Calculated properties

Ta(N(CH3)2)* on Si-terminated TaSi2(10-12) / rev-vdW-DF2 / shortest bond from adsorbate Ta to surface Si: 2.57 Å / shortest bond from adsorbate Ta to surface Ta: 3.16 Å / Ta-N bond length within the adsorbate: 1.99 Å / longest C-N bond length within the adsorbate: 1.46 Å